Calculated properties

When TiVSi₄ [Amm2] is calculated with DFT-PBEsol, the density of states within about 0.2 eV of the Fermi level is 0.510 states/eV per atom.
When Mo5W3 [Im-3m] is calculated with DFT-PBE, the density of states within about 0.2 eV of the Fermi level is 0.565 states/eV per atom.
We ran DFT (LDA) on Ag2GaFeTe4 [I-4] (on the lattice of Ag2GaAlTe4) and found that its density of states within about 0.2 eV of the Fermi level is 0.671 states/eV per atom, its spin polarisation near the Fermi level is -14.16 % and its largest spin moment on one atom is 2.719 μB.
When Sn₅Bi₃ [R3m] is calculated with LAK, the density of states within about 0.2 eV of the Fermi level is 0.440 states/eV per atom.
We ran AM05 on GaAlNAs [P3m1] (-1.5% uniaxial strain along [0001]) and found that its density of states within about 0.2 eV of the Fermi level is 0.101 states/eV per atom.
When fcc Ag is calculated with PBE+D3(BJ) (remark: doubtful), the density of states within about 0.2 eV of the Fermi level is 0.264 states/eV per atom.
When TiSi [Cmmm] (+2% uniaxial strain along [001], other dimensions held) is calculated with DFT-PBEsol, the density of states within about 0.2 eV of the Fermi level is 0.573 states/eV per atom, the mean Fermi velocity is 4.608 10⁵ m/s, the energy relative to the unstrained cell is 4.056 meV/atom and the uniaxial stress, positive in tension is 4.979 GPa.
When C15 NbCr₂ [Fd3̄m] is calculated with DFT-PBE, the density of states within about 0.2 eV of the Fermi level is 1.089 states/eV per atom.
We ran DFT-PBEsol on HfTiCSi [Pmn2₁] (+2.4% biaxial strain in the (001) plane, other dimensions held) and found that its density of states within about 0.2 eV of the Fermi level is 0.388 states/eV per atom, its energy relative to the unstrained cell is 17.94 meV/atom and its mean in-plane stress, positive in tension is 8.488 GPa.
We ran DFT-r2SCAN on TaNbMo₂ [C2/m] and found that its density of states within about 0.2 eV of the Fermi level is 0.635 states/eV per atom and its mean Fermi velocity is 6.928 10⁵ m/s.
When AgTlSe₂ [R3m] is calculated with DFT-PBEsol, the density of states within about 0.2 eV of the Fermi level is 0.289 states/eV per atom, the mean Fermi velocity is 3.344 10⁵ m/s and the energy relative to the P3m1 structure is -10.76 meV/atom.
We ran DFT-PBEsol on ScSn₃Si₄ [Pm3̄m] (+0.75% biaxial strain in the (001) plane) and found that its density of states within about 0.2 eV of the Fermi level is 0.594 states/eV per atom, its energy relative to the unstrained cell is 1.247 meV/atom and its mean in-plane stress, positive in tension is 1.210 GPa.
When NbTiMo2 [Fm-3m] is calculated with rSCAN, the density of states within about 0.2 eV of the Fermi level is 1.065 states/eV per atom and the mean Fermi velocity is 5.186 10⁵ m/s.
When InSbSeTe2 [Imm2] (+1.2% biaxial strain in the (001) plane) is calculated with LAK, the density of states within about 0.2 eV of the Fermi level is 0.374 states/eV per atom.
We ran DFT-PBE on AuBiS2 [P3m1] and found that its density of states within about 0.2 eV of the Fermi level is 0.260 states/eV per atom and its mean Fermi velocity is 4.942 10⁵ m/s.
We ran revTPSS on PbSi₄Ge₅ [I4̄m2] (+2% biaxial strain in the (001) plane, other dimensions held) and found that its density of states within about 0.2 eV of the Fermi level is 0.051 states/eV per atom.
We ran optB86b-vdW on Sn2SbNbO6 [Pmm2] and found that its density of states within about 0.2 eV of the Fermi level is 0.237 states/eV per atom.
When Sr2MgBiO6 [Fm-3m] is calculated with DFT-r2SCAN, the density of states within about 0.2 eV of the Fermi level is 0.609 states/eV per atom, the shear modulus (Hill average) is 57.85 GPa, the Young's modulus (Hill average) is 149.3 GPa, the elastic constant C11 is 225.7 GPa, the elastic constant C12 is 65.02 GPa and the elastic constant C44 is 46.33 GPa.
When W3Ge2Si4 [Cm] (+1.5% biaxial strain in the (001) plane) is calculated with DFT-r2SCAN, the density of states within about 0.2 eV of the Fermi level is 0.111 states/eV per atom, the energy relative to the unstrained cell is 9.520 meV/atom and the mean in-plane stress, positive in tension is 7.179 GPa.
We ran DFT (LDA) on Zr₂CN [R3̄m] (+3% biaxial strain in the (0001) plane, other dimensions held) and found that its density of states within about 0.2 eV of the Fermi level is 0.271 states/eV per atom and its mean Fermi velocity is 7.735 10⁵ m/s.
When Ge₅C₃ [P4̄3m] (on the lattice of Si5C3) is calculated with r²SCAN+D3(BJ), the density of states within about 0.2 eV of the Fermi level is 0.046 states/eV per atom.
We ran DFT-PBEsol on TlCu₄Se₃ [P4/mmm] and found that its density of states within about 0.2 eV of the Fermi level is 0.332 states/eV per atom.
We ran AM05 on Au₃Sb [Pmm2] and found that its density of states within about 0.2 eV of the Fermi level is 0.303 states/eV per atom and its mean Fermi velocity is 8.492 10⁵ m/s.
We ran DFT-PBEsol on beta′-MgAg and found that its density of states within about 0.2 eV of the Fermi level is 0.285 states/eV per atom, its mean Fermi velocity is 12.87 10⁵ m/s and its melting point is 1102 K. In the lab, it shows a melting point of 820 °C.